DFT results

trigonal Ir2CoPtSi2 (P3m1) / rev-vdW-DF2 (remark: doubtful: it includes the strain energy of another functional's geometry) / E_form -0.37 eV/atom
Pb5S3SeTe (R3m) / r²SCAN / unit-cell edge length a 4.333 angstrom / unit-cell parameter c 53.01 angstrom / calculated density 7.738 g/cc / average nearest-neighbor distance ⟨dNN⟩ 3.040 angstrom